Computed values

Compound; Symmetry; Theory; Electron density of states mass [m_e]; Effective density of conduction states at 300 K [per cm³]; Distance to the next conduction band [eV]; Hole mass [m_e]; Hole density of states mass [m_e]; Effective density of valence states at 300 K [per cm³]
CsK3Mg2Sn2; Pm, No. 6; DFT (r2SCAN); 0.39; 6e+18; 0.24; 1.6; 2.9; 1.2e+20